{"formula": "CuAl5O9", "sg": "P-3, No. 147", "xc": "r2SCAN", "remark": "the magnetic order is undecided", "magnetic moment [μB/atom]": 0.13}